Calculated properties

DFT (r2SCAN) gives a chemically disordered alloy of Pd2Si0.238As0.762 (P-62m) an enthalpy of mixing of -5.8 meV/atom, a regular solution parameter Ω of -0.097 eV per shared site, a calculated density of 10.01 g/cm^3 and a relative volume deviation from Vegard's law of 0.2 %.